Calculated properties

- the aqueous cleavage of the Si-N bond of SiF3-N(SiH3)2 (a cluster model of silicon nitride) by HF, no further explicit waters, etchant at 1 mol/L, associative path: B3LYP-D4/C-PCM (remark: this method missed its lab check; ωB97M-V's Si-N barriers are far below those from measured etch rates) Gibbs free energy at 25 °C of the upper point relative to the lower point (points taken from the ωB97M-V barrier) 96.5 kJ mol⁻¹
- P-4m2 Si3Ge with 3.8×10²⁰ As atoms/cm³ occupying 1.04% of the Si positions, chemically ordered alloy, neutral supercell dopants, site coordinated by 2 Si + 2 Ge, host r2SCAN lattice constants, mm2 site symmetry: r2SCAN (remark: not checked against measurements; another form is close in energy, and other methods may prefer it) SOC-induced change in EF − E_CBM (undoped host, rigid-band approximation, same electron concentration) -0.001 eV
- reaction Ni(CH3CH(CH3)NC(CH3)NC(CH3)CH3)(iPr-amd)* → Ni(iPr-amd)* + CH3CH(CH3)NC(CH3)NC(CH3)CH3* on Al-terminated Ni2Al3(10-11), iPr-amd: N,N'-diisopropylacetamidinate: RPBE//rev-vdW-DF2 (remark: the saddle has no imaginary mode on a rigid slab) energy barrier for the surface reaction from the adsorbed initial state 0.51 eV
- amorphous InZnO_x (In/Zn = 5/1), In atom (bonded to 5 O at 2.04 to 2.31 Å), undefected host, quenched structure no. 7: HSE06 on r2SCAN geometries (remark: such values missed their lab check, which had only other elements; a learned potential made the glass) C_Q(¹¹⁵In) -280 MHz
- one extra Ni atom in porous carbon-doped silicon oxide (SiCOH) with two methyl groups for each three Si, charge: +1, configurational average over supercells: DD-PBE0 on r2SCAN geometries (remark: not checked against measurements; the glass is a bond-switching model) diffusion barrier for 10 Å of travel starting at the global-minimum site 1.05 eV
- Ti(CH3)Cl3 adsorbed on Si-terminated C54-TiSi2(111) precovered with 8.8 Si per nm², 1.36 nm² cell: RPBE//rev-vdW-DF2 (remark: the same calculation in rev-vdW-DF2 missed its lab check on clean surfaces) chemisorption or physisorption energy (negative if bound) 0.57 eV
- bare TiN(100) surface, reaction SiCl4 → SiCl3* + Cl* (dissociative adsorption), surface supercell of 1.16 nm²: r2SCAN+rVV10 Bader net atomic charge on the reacting Ti atom, transition state 1.89 e, Bader net atomic charge on the reacting N atom, transition state -2.03 e, Bader net atomic charge on the reacting Si atom, transition state 1.52 e, Bader net atomic charge on the reacting Cl atom, transition state -0.69 e
- Mo(110)-(2×1) with 0.5 ML of O in threefold hollow sites, C atom (bonded to 3 H and N; one of 2 alike) of intact adsorbed SiH3(NMe2), adsorbed at an areal density of 0.89/nm²: RPBE ΔSCF on r2SCAN+rVV10 geometries (remark: its lab check passed, but had no case like this; at best metastable, as a reacted form is lower; the hole is probably overscreened in this small cell) C 1s binding energy (referenced to the Fermi level, calibrated to one measured line) 285.80 eV
- Mg3CdTe4 [#215], point defect Y_Cd, ordered phase of the alloy: r2SCAN+rVV10 N_unpaired (q = +1) 0.0, N_unpaired (q = 0) 1
- rutile tin dioxide [#136], point defect Pd_i, in the lowest-energy configuration along its migration path: r2SCAN (remark: not checked against measurements) lowest eigenvalue of the elastic dipole tensor in charge state +2, with the Fermi level at the VBM (positive for lattice expansion) 8.2 eV, P2 (principal elastic dipole components ordered P1 ≤ P2 ≤ P3, positive = expansive), q = +2, EF = E_VBM 16.5 eV, maximum principal elastic dipole, charge +2, EF − E_VBM = 0 (positive for expansion) 22.5 eV
- the aqueous oxidation of the Si-Ge bond of SiH2(OH)-GeH3 (a cluster model of SiGe) by peracetic acid with HF, 3 further explicit waters, etchant at 1 mol/L, its parts already together, multistep oxidation: PBE0-D3(BJ)/SMD//B3LYP-D4 (remark: this method missed its lab check; the change with temperature is unreliable; ωB97M-V's barriers for Ge and SiGe are far above those from measured etch rates) per-bond log10 TST rate (rate in s⁻¹) for 1 M preassociated etchant at T = 80 °C -0.5
- amorphous GaZnO_x (Ga/Zn = 2/1), O atom (bonded to 3 Ga; 2.22 Å from the defect) at an O vacancy with one H 2.6 Å away (charge -1; as H on metal; the missing O was bonded to 3 Ga; the metals nearest to the vacant site are Ga at 1.4 Å, Ga at 1.6 Å, Ga at 2.2 Å, Ga at 3.4 Å and Zn at 3.4 Å): HSE06 on r2SCAN geometries (remark: such values missed their lab check; a learned potential made the glass; metals trap two of the electrons) ¹⁷O quadrupole coupling C_Q (eQV_zz/h) 6.39 MHz
- the transition state of the gas-phase oxygen transfer Rh(acac)(cod) + N2O → RhO(acac)(cod) + N2, singlet path; acac: acetylacetonate, cod: 1,5-cyclooctadiene: ωB97X-D3(BJ) (remark: spin-contaminated) N···O separation in the bond undergoing cleavage 1.59 Å, N–O Mayer BO (bond being broken) 0.64, Rh-O distance (forming bond) 2.12 Å, MBO(Rh···O) for the bond being formed 0.66
- 2H-molybdenum disulphide [#194], (W_Mo–C_S) defect complex, 2H, expt. lattice, 0 charge state: r2SCAN Bader atomic charge at a single S site (distance to defect centre: 3.5 Å) -0.63 e, q_Bader(S) averaged over 2 atoms 3.9 Å from the defect center -0.64 e, q_Bader(Mo) averaged over 2 atoms 4.0 Å from the defect center 1.26 e, Bader atomic charge at a single S site (distance to defect centre: 4.1 Å) -0.63 e, q_Bader(S) averaged over 2 atoms 4.5 Å from the defect center -0.64 e
- substitutional Ti at the Ru site of the Σ5 (210)[001] symmetric tilt grain boundary in CsCl-type RuAl, solute on the most highly compressed Ru site, 1.19 nm² of boundary per solute atom: r2SCAN (remark: not checked against measurements) solute segregation energy, referenced to a substitutional site in bulk RuAl (negative values favour segregation) 0.15 eV
- 4H-SiC (P63mc) at a substitutional Mn doping level of 7.6×10²⁰/cm³ (1.56% of Si lattice sites), ordered neutral k-site dopants, 4 C neighbors, undoped-host lattice (r2SCAN), site sym. 3m, w/o SOC: HSE06 on r2SCAN geometries (remark: not checked against measurements; another form is close in energy, and other methods may prefer it) energy shift of the top of the valence band on doping, with the cores of the host atoms lined up -0.066 eV, Bloch character retained by the valence band edge 87 %, proportion of the VBM wavefunction residing on Mn 1.1 %, minority-minus-majority spin splitting of the valence band maximum (VBM) 0.033 eV, EC(doped) − EC(undoped) with the host cores aligned 0.007 eV, spectral weight PKm(k) of the conduction band edge state 81 %
- BiSbTe3 [P2/m], interstitial Cr, an ordered alloy: r2SCAN+rVV10 with HSE06 band edges (remark: an unsure finite-size correction; a lower state may be missing; a charge may not be stable; this method missed its lab check on levels) zero-phonon energy for electron capture at a centre of charge +2 0.37 eV, lattice relaxation energy for electron capture by the +2 charge state 0.10 eV, classical energy barrier to non-radiative electron capture by the defect in charge state +2 0.18 eV
- one gallium atom adsorbed on the bare (0001) face of β-phase Si3N4: r2SCAN+rVV10 (remark: this method missed its lab check on barriers; the adatom is metastable, as it's lower once it enters or rearranges the surface; the surface is metastable, as it has a lower form) adatom migration barrier for hopping in the most favorable direction 0.620 eV
- TiI4* → TiI3* + I* on H-precovered, Al-terminated Al3Ti(110) (17.1 H/nm²), A = 1.4 nm²: harmonic transition-state theory on r2SCAN+rVV10//rev-vdW-DF2 (remark: the same calculation in rev-vdW-DF2 missed its lab check on clean surfaces' barriers; the surface itself rearranges; the layer rearranges into a higher form than its reference, and a lower one may exist; an adsorbed state may be short-lived; it may split as it lands; the search may have missed a lower arrangement of the layer; may be too fast, as any rise to the separated fragments isn't counted) log10 k_fwd (s⁻¹) at 200 °C 12.4, log10 k_fwd (s⁻¹) at 300 °C 12.4, log10 k_fwd (s⁻¹) at 400 °C 12.4
- vacuum-separated HfO2 (110) slab containing 6 cation planes and constructed from the tetragonal structure (space group P42/nmc), indices for (a, b, c) = (3.6, 3.6, 5.2) Å, 1 NH3(ads) per 26 Å² on each side: PBEsol on r2SCAN+rVV10 geometries (remark: not checked against measurements; it may have no barrier to the lower form; the bare film was held to its symmetry; only metastable) ΔE_ads per NH3 vs. the bare slab (exothermic if negative) -1.268 eV
- the aqueous reaction H2O + Si(OH)3(OGeF3) → Si(OH)4 + GeF3(OH), undissociated molecules at 1 mol/L in pure water, no explicit solvent: ωB97M-V/C-PCM//B3LYP-D4 (remark: checked against only a few measurements) ΔG of reaction (25 °C) -5.4 kJ mol⁻¹
- As-doped wurtzite AlN (2.08% anion substitution), variable-cell relaxation to zero stress, Al48N47As supercell: LDA (remark: the same calculation in r2SCAN+rVV10 missed its lab check) kt2 (electromechanical coupling) 8.0 %
- CH3CH(CH3)NC(CH2)NCH(CH3)CH3(ads) → CH3CH(CH3)NC(CH)NCH(CH3)CH3(ads) + H(ads) on CoSi2(110) with mixed Co/Si termination: RPBE//rev-vdW-DF2 (remark: not checked against measurements) ΔrE for separately adsorbed species -0.04 eV
- O2* on CH3-precovered Ru(0001), 5.9 CH3 nm⁻², A = 1.02 nm²: rev-vdW-DF2 (remark: an adsorbed state may be short-lived) total net Bader charge summed over the adsorbate atoms -0.88 e, work function shift upon adsorption 0.66 eV, ω_max of the adsorbate (harmonic) 663 cm⁻¹
- Ga3AlP4 [P-43m], Rh on Al's site, an ordered alloy, in the growth that favours it most, with chemical potentials relative to the elements of -1.3 eV for Rh and -1.03 eV for Al: r2SCAN with HSE06 band edges (remark: not checked against measurements) defect formation energy at the valence band maximum (q = +2) 1.47 eV, defect formation energy at the valence band maximum (q = -1) 3.63 eV, defect formation energy at the valence band maximum (q = -2) 5.66 eV, defect formation energy at the valence band maximum (q = -3) 8.15 eV, ΔHf (EF = E_VBM + Eg/2) 2.49 eV
- monoclinic zirconium dioxide [#14], (H_i–La_Zr) defect complex, charge -1, spin 1/2, about C1 symmetry, nucleus: H with 1 O at 0.98 Å and 2 Zr at 2.37 to 2.49 Å, part of the defect, 2.37 Å from the atom with the most spin: r2SCAN on HSE06 geometries (remark: this charge is never the stable one) A_iso(¹H) 22.9 MHz, ¹H anisotropic hyperfine constant b (A∥ = a + 2b) 2.36 MHz, net spin within the atom's Voronoi cell 0.017 electrons
- the reaction RhO(MeCp)* → RhO* + (MeCp)* on Rh(100): harmonic transition-state theory on r2SCAN+rVV10//rev-vdW-DF2 (remark: the same calculation in rev-vdW-DF2 missed its lab check on barriers; a bond is so stretched that an adsorbate may be little more than its pieces) log10 k_fwd (s⁻¹) at 200 °C 6.4, log10 k_fwd (s⁻¹) at 300 °C 7.5, log10 k_fwd (s⁻¹) at 400 °C 8.2
- w-aluminum nitride, (Ga_Al–B_Al) defect complex, charge +1, spin 1/2, about C1 symmetry, nucleus: N with 4 Al at 1.87 to 1.90 Å, 2.9 Å from the atom with the most spin, the lower in isotropic coupling's size of 2 such: PBEsol on HSE06 geometries isotropic part of the nitrogen-14 hyperfine tensor 2.48 MHz, axial part b of the ¹⁴N hyperfine interaction (A∥ = a_iso + 2b) 2.92 MHz, ¹⁴N quadrupole coupling constant e²qQ/h 0.23 MHz, net spin within the atom's Voronoi cell 0.054 electrons
- (111)-oriented polar orthorhombic HfO2 (space group Pca2_1) between short-circuited (0001)-oriented ruthenium electrodes, 8 cation planes thick, hcp Ru strained to fit the film, abrupt single-domain model, polarization counted from cubic fluorite, planes counted from the interface that the polarization points away from: r2SCAN+rVV10 (remark: not checked against measurements) local density of states at the Fermi energy in cation plane 1 0.11 per eV per cation, local density of states at the Fermi energy in cation plane 2 0.0054 per eV per cation, local density of states at the Fermi energy in cation plane 3 0.00026 per eV per cation, local density of states at the Fermi energy in cation plane 4 1.9e-05 per eV per cation, local density of states at the Fermi energy in cation plane 5 1.5e-05 per eV per cation, local density of states at the Fermi energy in cation plane 6 0.00030 per eV per cation
- Zn2SiO4 with an amorphous structure, reaction Zn-O + H2 → Zn-H + H-O of one molecule with one Zn-O bond, at one representative 1.87 Å Zn–O bond, attacked Zn coordinated by 4 O, leaving O by 1 Si and 2 Zn at 111° and 127° to that bond: PBE0-D3(BJ) on r2SCAN+rVV10 geometries (remark: a learned potential made the glass; reducing the cations instead may be far more favourable) computed Γ-point band gap of the cell at the transition state 4.60 eV, computed product-state energy gap of the cell at the Gamma point 4.53 eV
- near-interface V_O–H defect in the Al2O3/GaN(0001) stack, interface 1 between GaN (Ga face, (0001)) and amorphous Al2O3, 4.8 Å into the Al2O3: HISS (remark: one site in one model; includes a wider rearrangement of the stack; not checked against measurements) Eb vs. free H atom (EF = Ec of GaN, > 0 if bound) 2.09 eV
- bare Cu(111), surface Cu atom (bonded to 9 Cu, and to N of the adsorbate; 0.2 Å above the adsorbate-free surface's top heavy atom) beside intact adsorbed (3-dimethylaminopropyl)dimethylindium, coverage 1.14 per nm²: PBEsol ΔSCF on r2SCAN+rVV10 geometries (remark: its lab check passed, but had no case like this; partly dissociated, with a bond stretched by over 18%; at best metastable, as a reacted form is lower) Cu 2p3/2 binding energy (referenced to the Fermi level, calibrated to one measured line) 932.41 eV, Cu 2p3/2 binding energy shift relative to the substrate peak -0.40 eV